Calculated properties

LAK with a full core hole on r2SCAN geometries predicts that an O atom (neighbours Ga at 1.92 Å (which has 4 O), Zn at 1.93 Å (4 O), Zn at 2.10 Å (4 O), Zn at 2.13 Å (4 O)) in amorphous Ga-Zn oxide (Ga:Zn = 1:5) (defect-free, quenched sample 5, 1 eV broadening, energy scale calibrated to ZnO's measured peak) (remark: not checked against measurements; a learned potential made the glass) has a peak cross-section of the O K-edge absorption (1st of 3 peaks) of 1.01 Mb, a peak cross-section of the O K-edge absorption (2nd of 3 peaks) of 0.97 Mb and a peak cross-section of the O K-edge absorption (3rd of 3 peaks) of 0.50 Mb.

r2SCAN with half a core hole gives an O atom (neighbours Ga at 1.82 Å (which has 4 O), Ga at 1.89 Å (5 O), Ga at 2.00 Å (5 O)) in Ga-Zn-O in the amorphous phase (Ga:Zn at. ratio 2:1) (defect-free, quenched sample 8, 1 eV broadening, energy scale calibrated to ZnO's measured peak) (remark: not checked against measurements; a learned potential made the glass) a peak cross-section of the O K-edge absorption (1st of 3 peaks) of 0.99 Mb, a peak cross-section of the O K-edge absorption (2nd of 3 peaks) of 0.75 Mb and a peak cross-section of the O K-edge absorption (3rd of 3 peaks) of 0.97 Mb.

r2SCAN with half a core hole gives an O atom (neighbours Ga at 1.91 Å (which has 4 O), Zn at 2.05 Å (4 O), In at 2.27 Å (5 O), In at 2.32 Å (5 O); 2.73 Å from the defect) at an O vacancy (charge 0; the missing O was bonded to 3 In; nearest metals In at 1.7 Å, In at 1.9 Å, In at 2.0 Å, In at 3.6 Å and Zn at 3.7 Å) in a-InGaZnO (In:Ga:Zn = 3:1:1) (1 eV broadening, energy scale calibrated to ZnO's measured peak) (remark: not checked against measurements; a learned potential made the glass) a peak cross-section of the O K-edge absorption (1st of 3 peaks) of 1.16 Mb, a peak cross-section of the O K-edge absorption (2nd of 3 peaks) of 0.86 Mb and a peak cross-section of the O K-edge absorption (3rd of 3 peaks) of 0.42 Mb.

r2SCAN with half a core hole gives an O atom (neighbours Ga at 1.98 Å (which has 5 O), In at 2.07 Å (4 O), In at 2.08 Å (5 O); 3.18 Å from the defect) at an O vacancy (charge +2; the missing O was bonded to 2 In, 1 Ga and 1 Zn; nearest metals In at 2.3 Å, Zn at 2.5 Å, In at 3.0 Å, Ga at 3.3 Å and Ga at 3.4 Å) in a-InGaZnO4 (cooling rate 270 K/ps) (1 eV broadening, energy scale calibrated to ZnO's measured peak) (remark: not checked against measurements; a learned potential made the glass; includes a lasting rearrangement of the glass) a peak cross-section of the O K-edge absorption (1st of 4 peaks) of 1.03 Mb, a peak cross-section of the O K-edge absorption (2nd of 4 peaks) of 0.86 Mb, a peak cross-section of the O K-edge absorption (3rd of 4 peaks) of 0.81 Mb and a peak cross-section of the O K-edge absorption (4th of 4 peaks) of 0.43 Mb.

r2SCAN with half a core hole predicts that an O atom (neighbours Ga at 1.81 Å (which has 3 O), Ga at 1.85 Å (4 O), Zn at 1.92 Å (3 O); 2.54 Å from the defect) at an O vacancy (charge 0; the missing O was bonded to 3 Ga and 1 Zn; nearest metals Ga at 1.6 Å, Ga at 1.7 Å, Ga at 2.1 Å, Zn at 2.4 Å and Ga at 3.1 Å) in amorphous Ga-Zn oxide (Ga:Zn = 1:2) (1 eV broadening, energy scale calibrated to ZnO's measured peak) (remark: not checked against measurements; a learned potential made the glass) has a peak cross-section of the O K-edge absorption (1st of 3 peaks) of 1.25 Mb, a peak cross-section of the O K-edge absorption (2nd of 3 peaks) of 0.57 Mb and a peak cross-section of the O K-edge absorption (3rd of 3 peaks) of 0.53 Mb.

LAK with a full core hole on r2SCAN geometries predicts that an O atom (neighbours Ga at 1.84 Å (which has 4 O), Ga at 1.85 Å (4 O), Zn at 1.93 Å (4 O); 3.76 Å from the defect) at an O vacancy (charge +2; the missing O was bonded to 2 Ga and 1 Zn; nearest metals Ga at 1.9 Å, Zn at 2.0 Å, Ga at 2.7 Å, Ga at 3.3 Å and Zn at 3.4 Å) in Ga-Zn-O in the amorphous phase (Ga:Zn at. ratio 1:1) (1 eV broadening, energy scale calibrated to ZnO's measured peak) (remark: not checked against measurements; a learned potential made the glass) has a peak cross-section of the O K-edge absorption (1st of 3 peaks) of 1.28 Mb, a peak cross-section of the O K-edge absorption (2nd of 3 peaks) of 0.39 Mb and a peak cross-section of the O K-edge absorption (3rd of 3 peaks) of 0.39 Mb.

LAK with a full core hole on r2SCAN geometries gives an O atom (neighbours Ga at 1.85 Å (which has 4 O), Ga at 1.93 Å (5 O), Ga at 1.96 Å (5 O)) in In-Ga-O in the amorphous phase (In:Ga at. ratio 1:5) (defect-free, quenched sample 1, 1 eV broadening, energy scale calibrated to ZnO's measured peak) (remark: not checked against measurements; a learned potential made the glass) a peak cross-section of the O K-edge absorption (1st of 3 peaks) of 1.36 Mb, a peak cross-section of the O K-edge absorption (2nd of 3 peaks) of 0.70 Mb and a peak cross-section of the O K-edge absorption (3rd of 3 peaks) of 0.56 Mb.

r2SCAN with a full core hole predicts that an O atom (neighbours Ga at 1.86 Å (which has 5 O), Ga at 1.90 Å (4 O), In at 2.12 Å (6 O)) in a-InGaZnO (In:Ga:Zn = 2:3:1) (defect-free, quenched sample 6, 1 eV broadening, energy scale calibrated to ZnO's measured peak) (remark: not checked against measurements; a learned potential made the glass) has a peak cross-section of the O K-edge absorption (1st of 3 peaks) of 1.31 Mb, a peak cross-section of the O K-edge absorption (2nd of 3 peaks) of 0.70 Mb and a peak cross-section of the O K-edge absorption (3rd of 3 peaks) of 0.72 Mb.